crystal & space group & theory & calculated smallest direct gap [eV] \\
\hline
ordered Mg$_{0.2}$Cd$_{0.4}$Zn$_{0.4}$Te & #160 & DD-PBE0 & 1.619 \\
In2Ga2BAs5 & I-4m2 & HISS & 0.971 \\